{"compound": "(2×1) oxygen-covered W(110) surface (½ ML in threefold sites)", "system": "bis(ethylcyclopentadienyl)ruthenium adsorbed on a full inhibitor layer of aniline (bound by aniline → C6H6N* + ½ H2; 3.5 per nm²), less one molecule per cell,, in-plane cell area 1.70 nm²", "method": "transition-state theory on rev-vdW-DF2//r²SCAN+rVV10", "remark": "not checked against measurements; with estimated vibrations", "Arrhenius E_des for intact molecular desorption at 250 °C [eV]": 0.87, "log10(k_des/s⁻¹) for molecular desorption at 150 °C": 7.9, "log10(k_des/s⁻¹) for molecular desorption at 250 °C": 9.9, "log10(k_des/s⁻¹) for molecular desorption at 350 °C": 11.2}
{"compound": "OH-terminated amorphous HfO2 (6.7 OH nm⁻²)", "system": "ZrCl4 adsorbed on a full inhibitor layer of (dimethylamino)trimethylsilane (bound by SiMe3(NMe2) + H* → SiC3H9* + C2H7N; 2.5 per nm²), less one molecule per cell,, in-plane cell area 1.19 nm²", "method": "transition-state theory on r²SCAN+rVV10", "remark": "not checked against measurements; one patch of a glass that a learned potential made; with estimated vibrations", "Arrhenius E_des for intact molecular desorption at 250 °C [eV]": 2.23, "log10 of the prefactor of molecular desorption in s⁻¹ at 250 °C": 19.1, "log10(k_des/s⁻¹) for molecular desorption at 150 °C": -7.5, "log10(k_des/s⁻¹) for molecular desorption at 250 °C": -2.4, "log10(k_des/s⁻¹) for molecular desorption at 350 °C": 1.0}
{"compound": "Rh (111), bare", "system": "MoF6 adsorbed, in-plane cell area 0.99 nm²", "method": "transition-state theory on optB88-vdW//r²SCAN+rVV10", "remark": "not checked against measurements; its electronic state is in doubt; r2SCAN+rVV10's magnetism here may be an artefact", "Arrhenius E_des for intact molecular desorption at 250 °C [eV]": 0.99, "log10(k_des/s⁻¹) for molecular desorption at 150 °C": 3.8, "log10(k_des/s⁻¹) for molecular desorption at 250 °C": 6.1, "log10(k_des/s⁻¹) for molecular desorption at 350 °C": 7.6, "log10(k_des/s⁻¹) for molecular desorption at 450 °C": 8.6}
{"compound": "TiN(111), with a full layer of O in the places of the next N, and H on one O in three, carrying the product of O-H* + Mo(NMe2)4 → O-Mo(NMe2)3* + HNMe2", "system": "H2 adsorbed, 0.93 nm² cell", "method": "transition-state theory on optB88-vdW//r²SCAN+rVV10", "remark": "not checked against measurements; the precursor's own reaction is doubtful", "Arrhenius E_des for intact molecular desorption at 250 °C [eV]": 0.07, "log10(k_des/s⁻¹) for molecular desorption at 150 °C": 12.3, "log10(k_des/s⁻¹) for molecular desorption at 250 °C": 12.5, "log10(k_des/s⁻¹) for molecular desorption at 350 °C": 12.6, "log10(k_des/s⁻¹) for molecular desorption at 450 °C": 12.6}
{"compound": "amorphous Al2O3 with 7.2 OH per nm²", "system": "MoCl5 adsorbed on a full inhibitor layer of trimethoxy(phenyl)silane (bound by SiPh(OMe)3 + H* → SiC8H11O2* + CH4O; 1.8 per nm²), 1.11 nm² cell", "method": "transition-state theory on rev-vdW-DF2//r²SCAN+rVV10", "remark": "not checked against measurements; one patch of a glass that a learned potential made; the slab has a lower form; with estimated vibrations", "Arrhenius E_des for intact molecular desorption at 400 °C [eV]": 0.78, "log10(k_des/s⁻¹) for molecular desorption at 250 °C": 10.7, "log10(k_des/s⁻¹) for molecular desorption at 400 °C": 12.4}
{"compound": "amorphous SiO2 with 4.1 OH per nm²", "system": "GaCl3 adsorbed on a full inhibitor layer of (dimethylamino)trimethylsilane (bound by SiMe3(NMe2) + H* → SiC3H9* + C2H7N; 2.8 per nm²), less one molecule per cell,, 1.45 nm² cell", "method": "transition-state theory on ωB97M-V//r²SCAN+rVV10", "remark": "not checked against measurements; one patch of a glass that a learned potential made; the slab has a lower form; with estimated vibrations", "Arrhenius E_des for intact molecular desorption at 250 °C [eV]": 1.13, "log10(k_des/s⁻¹) for molecular desorption at 150 °C": 4.4, "log10(k_des/s⁻¹) for molecular desorption at 250 °C": 7.0, "log10(k_des/s⁻¹) for molecular desorption at 350 °C": 8.7}
{"compound": "Cu (111), bare", "system": "HfCl4 adsorbed on a full inhibitor layer of 1-hexene (bound by BuCHCH2 → C6H11* + ½ H2; 2.7 per nm²), in-plane cell area 1.48 nm²", "method": "transition-state theory on rev-vdW-DF2//r²SCAN+rVV10", "remark": "not checked against measurements; with estimated vibrations", "Arrhenius E_des for intact molecular desorption at 250 °C [eV]": 0.40, "log10(k_des/s⁻¹) for molecular desorption at 150 °C": 11.6, "log10(k_des/s⁻¹) for molecular desorption at 250 °C": 12.6}
{"compound": "Ta (110), bare", "system": "bis(ethylcyclopentadienyl)ruthenium adsorbed, in-plane cell area 1.23 nm²", "method": "transition-state theory on rev-vdW-DF2//r²SCAN+rVV10", "remark": "this method missed its lab check on desorption; the adsorbed molecule has a nearly broken bond", "Arrhenius E_des for intact molecular desorption at 250 °C [eV]": 4.01, "log10(k_des/s⁻¹) for molecular desorption at 150 °C": -29.0, "log10(k_des/s⁻¹) for molecular desorption at 250 °C": -19.8, "log10(k_des/s⁻¹) for molecular desorption at 350 °C": -13.6, "log10(k_des/s⁻¹) for molecular desorption at 450 °C": -9.2}
{"compound": "Cu2O(100), 5.6 bridging OH per nm², as native-oxide model for Cu, with O-MoO2Br* from MoO2Br2 + O-H* → O-MoO2Br* + HBr", "system": "H2 adsorbed, in-plane cell area 1.43 nm²", "method": "transition-state theory on r²SCAN+rVV10", "remark": "not checked against measurements", "Arrhenius E_des for intact molecular desorption at 250 °C [eV]": 0.01, "log10 of the prefactor of molecular desorption in s⁻¹ at 250 °C": 12.4, "log10(k_des/s⁻¹) for molecular desorption at 150 °C": 12.2, "log10(k_des/s⁻¹) for molecular desorption at 250 °C": 12.3, "log10(k_des/s⁻¹) for molecular desorption at 350 °C": 12.3, "log10(k_des/s⁻¹) for molecular desorption at 450 °C": 12.3}
{"compound": "Ru(0001), with a quarter layer of O in hcp hollows (2×2)", "system": "HfCl4 adsorbed on a full inhibitor layer of (dimethylamino)trimethylsilane (bound by SiMe3(NMe2) → SiC3H9* + C2H6N*; 1.1 per nm²), 1.76 nm² cell", "method": "transition-state theory on r²SCAN+rVV10", "remark": "not checked against measurements; the inhibitors move aside, over an unknown barrier; with estimated vibrations", "Arrhenius E_des for intact molecular desorption at 250 °C [eV]": 2.22, "log10 of the prefactor of molecular desorption in s⁻¹ at 250 °C": 17.3, "log10(k_des/s⁻¹) for molecular desorption at 150 °C": -9.2, "log10(k_des/s⁻¹) for molecular desorption at 250 °C": -4.1, "log10(k_des/s⁻¹) for molecular desorption at 350 °C": -0.7}
{"compound": "AlN(0001), with NH2 on three in four of the top Al atoms and NH3 on the rest, carrying the product of N-H* + MoO2(acac)2 → N-MoO(OH)(acac)2*", "system": "H2 adsorbed, in-plane cell area 1.00 nm²", "method": "transition-state theory on r²SCAN+rVV10", "remark": "not checked against measurements; the polar slab has an unscreened field; the precursor's own reaction is doubtful; the reference surface relaxed to a lower form", "Arrhenius E_des for intact molecular desorption at 250 °C [eV]": 0.04, "log10 of the prefactor of molecular desorption in s⁻¹ at 250 °C": 13.3, "log10(k_des/s⁻¹) for molecular desorption at 150 °C": 12.8, "log10(k_des/s⁻¹) for molecular desorption at 250 °C": 12.9, "log10(k_des/s⁻¹) for molecular desorption at 350 °C": 13.0, "log10(k_des/s⁻¹) for molecular desorption at 450 °C": 13.0}
{"compound": "hydroxylated m-ZrO2(-111) with 4.5 bridging OH/nm²", "system": "tricarbonyl(cycloheptatriene)molybdenum adsorbed, in-plane cell area 1.33 nm²", "method": "transition-state theory on optB88-vdW//r²SCAN+rVV10", "remark": "not checked against measurements; a lower, reacted state exists; includes a rearrangement of the surface", "Arrhenius E_des for intact molecular desorption at 250 °C [eV]": 0.99, "log10(k_des/s⁻¹) for molecular desorption at 150 °C": 6.7, "log10(k_des/s⁻¹) for molecular desorption at 250 °C": 9.0, "log10(k_des/s⁻¹) for molecular desorption at 350 °C": 10.5, "log10(k_des/s⁻¹) for molecular desorption at 450 °C": 11.6}
{"compound": "clean NiAl(110) surface", "system": "MoCl5 adsorbed on a full inhibitor layer of butanethiol (bound by BuSH → C4H9S* + ½ H2; 6.5 per nm²), in-plane cell area 0.92 nm²", "method": "transition-state theory on optB88-vdW//r²SCAN+rVV10", "remark": "not checked against measurements; the adsorbed precursor is ionized, so this holds only at about one per cell; with estimated vibrations", "Arrhenius E_des for intact molecular desorption at 400 °C [eV]": 1.12, "log10(k_des/s⁻¹) for molecular desorption at 250 °C": 6.0, "log10(k_des/s⁻¹) for molecular desorption at 400 °C": 8.5, "log10(k_des/s⁻¹) for molecular desorption at 550 °C": 10.0}
{"compound": "Mo (110), bare", "system": "triisobutylaluminium adsorbed on a full inhibitor layer of (dimethylamino)trimethylsilane (bound by SiMe3(NMe2) → SiC5H14N* + ½ H2; 2.0 per nm²), less one molecule per cell,, in-plane cell area 1.54 nm²", "method": "transition-state theory on rev-vdW-DF2//r²SCAN+rVV10", "remark": "not checked against measurements; with estimated vibrations", "Arrhenius E_des for intact molecular desorption at 250 °C [eV]": 1.99, "log10(k_des/s⁻¹) for molecular desorption at 150 °C": -3.1, "log10(k_des/s⁻¹) for molecular desorption at 250 °C": 1.4, "log10(k_des/s⁻¹) for molecular desorption at 350 °C": 4.5}
{"compound": "Ir (111), bare", "system": "(cyclopentadienyl)tris(dimethylamido)hafnium adsorbed, in-plane cell area 1.02 nm²", "method": "transition-state theory on rev-vdW-DF2//r²SCAN+rVV10", "remark": "this method missed its lab check on desorption; crowded by its periodic images; the adsorbed molecule has a nearly broken bond", "Arrhenius E_des for intact molecular desorption at 250 °C [eV]": 3.11, "log10(k_des/s⁻¹) for molecular desorption at 150 °C": -14.6, "log10(k_des/s⁻¹) for molecular desorption at 250 °C": -7.4, "log10(k_des/s⁻¹) for molecular desorption at 350 °C": -2.6, "log10(k_des/s⁻¹) for molecular desorption at 450 °C": 0.8}
{"compound": "Si(110) surface with each topmost Si atom capped by one hydrogen atom", "system": "MoCl5 adsorbed, in-plane cell area 1.25 nm²", "method": "transition-state theory on r²SCAN+rVV10", "remark": "not checked against measurements", "Arrhenius E_des for intact molecular desorption at 250 °C [eV]": 0.38, "log10 of the prefactor of molecular desorption in s⁻¹ at 250 °C": 16.6, "log10(k_des/s⁻¹) for molecular desorption at 150 °C": 12.1, "log10(k_des/s⁻¹) for molecular desorption at 250 °C": 13.0}